crystal	symmetry	case	functional	remark	result
amorphous mixed oxide of indium, gallium and zinc in the atomic proportions 1:4:1	-	O atom (bonded to 2 Ga and 1 Zn; 2.56 Å from the defect) at interstitial H (charge -1; as H on metal; nearest metals Ga at 1.7 Å, Zn at 1.8 Å, Ga at 2.8 Å, Ga at 3.0 Å and Ga at 3.1 Å)	r2SCAN	not checked against measurements; a learned potential made the glass; usually not the lowest form at this charge; without the cell's charged background, about 0.2 eV higher per unit of positive charge; with the core hole its sign may differ	initial-state O 1s binding-energy shift (relative to its element's mean in the defect-free film) -0.32 eV; initial-state O 1s binding-energy shift (relative to the same atom without the defect) -0.23 eV
single Ta adatom at a close-packed step of Rh(100)	-	-	transition-state theory on RPBE with PBEsol's prefactor	the same calculation in r2SCAN+rVV10 missed its lab check on barriers	rate per path of hopping along the step's foot (25 °C) 0.030 s⁻¹; rate per path of hopping along the step's foot (100 °C) 20 s⁻¹; rate per path of hopping along the step's foot (250 °C) 33000 s⁻¹; rate per path of hopping along the step's foot (400 °C) 2e+06 s⁻¹
CH$_2$C(C)NH$_2$* dissociation to CHC(C)NH$_2$* + H* on the CoSi$_2$(110) surface exposing both Co and Si	-	-	optB88-vdW//rev-vdW-DF2	the same calculation in rev-vdW-DF2 missed its lab check	activation barrier from the adsorbed reactant 0.48 eV
bare (010) surface of β-Ga$_2$O$_3$	-	etch step (*F)(*O)2(*OH)GaF2 → the surface without it + GaF3(g) (GaF3 leaving; once the site has reacted with 3 HF), lateral cell size: 1.37 nm²	rev-vdW-DF2//r2SCAN+rVV10	not checked against measurements; it's only for a move to another site; the surface is metastable, as it has a lower form	reaction energy (to the adsorbed products, before desorption) 0.66 eV
vapor-phase ligand metathesis of Ta(CH$_3$)$_4$Cl with Al(CH$_3$)$_3$ giving Ta(CH$_3$)$_5$ and Al(CH$_3$)$_2$Cl	-	-	ωB97X-D3(BJ)	-	reaction entropy at 298 K and 1 bar -1.8 J/(mol K); zero-point contribution to the reaction enthalpy 0.9 kJ/mol
single W impurity in organosilicate low-k glass (SiCOH) with one methyl group for each three Si	-	charge state q = +2, electron chemical potential at midgap, average over the cells' most stable sites	PBEsol on r2SCAN geometries	not checked against measurements; the glass is a bond-switching model	solution energy (against bulk W) 7.48 eV; solution energy (against a free W atom) -1.67 eV
hydroxyl-terminated bixbyite In$_2$O$_3$(111) with 3.4 bridging OH groups per square nanometer	-	surface O atom (bonded to Mo of the adsorbate; 3.5 Å above the adsorbate-free surface's top heavy atom) beside reacted MoF6 (split into F5MoO (with O from the slab, on In) and F (on In)), adsorbed at a surface density of 0.56 × 10¹⁴ per cm²	r2SCAN+rVV10	other products may be lower	bond length O-Mo (to the adsorbate) 1.66 Å
low-cristobalite SiO$_2$(101) (single-silanol coverage: 4.9 nm⁻²)	-	band of the antisymmetric Si-O stretch of O bonded to La and two Si (mixed with the Si-O stretch of O bonded to La and Si; one mode per cell) at the reacting site before the step La-O-H* + Hf(NMe2)4 → La-O-Hf(NMe2)3* + HNMe2 (earlier: LaCp3 binds at O-H and loses Cp as CpH, then H2O replaces the grafted group's Cp with OH, releasing CpH (twice)), slab model with a cell area of 1.6 nm²	rev-vdW-DF2	not checked against measurements; other bonds also changed, which the equation doesn't show	infrared intensity (per cell, field normal to the surface) 410 km/mol
a-GaZnO (Ga:Zn = 1:2)	-	O atom (bonded to 2 Ga and 1 Zn; 2.87 Å from the defect) at an O vacancy holding one H (charge -1; as H on metal; the missing O was bonded to 1 Ga and 2 Zn; nearest metals Zn at 1.5 Å, Ga at 1.6 Å, Zn at 1.9 Å, Ga at 3.2 Å and Zn at 3.2 Å)	r2SCAN	such values missed their lab check; a learned potential made the glass; metals trap two of the electrons, and in HSE06 such forms are almost never as stable as charge +1	quadrupole coupling C_Q of ¹⁷O 3.98 MHz; field-gradient asymmetry η 0.40
hafnon (hafnium orthosilicate)	-	B$_\text{Si}$–F$_\text{O}$ center, most stable geometry for each charge state	r2SCAN	not checked against measurements	relaxation volume (charge 0) -4.0 Å³; slope of the formation energy with tensile biaxial strain in the (001) plane (charge 0) 46 meV/%; slope of the formation energy with tensile strain under uniaxial stress along [100] (charge 0, minimum over orientations) -11 meV/%; slope of the formation energy with tensile strain under uniaxial stress along [100] (charge 0, maximum over orientations) 54 meV/%
gold	Fm$\bar{3}$m, No. 225	suspended (111)-oriented film, 0.71 nm in thickness,, slab of 3 atomic layers, ordered N adlayer (6.8 atoms/nm²) on the top surface	r2SCAN	not checked against measurements; the adsorbed layer is unstable against desorbing as molecules	adsorption energy per N atom (against ½ N2, negative if bound, without zero-point energy) 2.73 eV
amorphous InGaZnO$_4$ surface carrying 6.9 × 10¹⁴ OH/cm²	-	band of the O-H stretch of OH bonded to Ga and In (one mode per cell) at the reacting site after the step O-H* + O-SiH2(NEt2)* → (O)2SiH2* + HNEt2 (earlier: SiH2(NEt2)2 binds at O-H and loses NEt2 as HNEt2), slab model with a cell area of 1.2 nm²	rev-vdW-DF2	not checked against measurements; one small patch, and a learned potential made the glass; the product may have lower forms	infrared intensity (per cell, field normal to the surface) 4.8 km/mol
metal-ferroelectric-metal stack of (001)-oriented P4mm PbTiO$_3$ and Rh(001) electrodes at zero bias	-	16 cation planes thick, ending in TiO2 below and PbO above, fcc Rh strained to fit the film, abrupt single-domain model, polarized away from the top interface, at the interface that the polarization points away from	r2SCAN+rVV10	not checked against measurements	areal density of contacts from the film's O to the electrode's Rh 6.6 per nm²; shortest length of contacts from the film's O to the electrode's Rh 2.00 Å; mean length of contacts from the film's O to the electrode's Rh 2.00 Å; areal density of contacts from the film's Pb to the electrode's Rh 6.6 per nm²; shortest length of contacts from the film's Pb to the electrode's Rh 2.66 Å; mean length of contacts from the film's Pb to the electrode's Rh 2.66 Å
aqueous Si-N bond scission in Si(NH$_2$)(OH)$_2$-N(SiH$_3$)$_2$ (a cluster representing silicon nitride) by H$_3$PO$_4$ in the presence of H$_3$O⁺	-	microsolvated by 3 additional H2O, c(preassociated etchant) = 1 mol/L, associative path	PBE0-D3(BJ)/SMD//B3LYP-D4	this method missed its lab check; probably overstates the barrier, as another protonated group would leave first; ωB97M-V's Si-N barriers are far below those from measured etch rates	Gibbs energy barrier at 25 °C (largest rise from the reactants or any minimum reached first) 36.5 kJ/mol; log10 of the Eyring rate per bond in s⁻¹ (25 °C, 1 mol/L of preassociated etchant) 6.4
tantalum disilicide	P6$_2$22, No. 180	suspended (10$\bar{1}$0)-oriented film, 0.37 nm in thickness,, 5 atomic layers, symmetric Si termination, as-cut d$_{12}$ = 0.66 Å to the subsurface Si layer	r2SCAN	-	relaxed interlayer spacing (layers 1 and 2 from the top) 0.861 Å; relaxed interlayer spacing (layers 2 and 3 from the top) 0.405 Å; relaxed interlayer spacing (layers 3 and 4 from the top) 0.405 Å
gaseous MoCl5(OSiMe3)	-	name: pentachloro(trimethylsiloxo)molybdenum	ωB97M-V//ωB97X-D3(BJ)	not checked against measurements	vertical ionization energy 10.30 eV